Computed values

GGA-PBEsol gives monoclinic CdCu2SiSe2Te2 (C2) (-1% [001] uniaxial strain) an electron effective mass of 0.06 m₀. r²SCAN gives rhombohedral InMnAsSe (R3m) (remark: not the ground state) an electron effective mass of 0.05 m₀. HSE06+D3(BJ) predicts that C4H4BI3N2 (P-1) has an electron effective mass of 3.52 m₀. GGA-PBEsol gives hexagonal yttrium tribromide (P63/m) an electron effective mass of 1.36 m₀.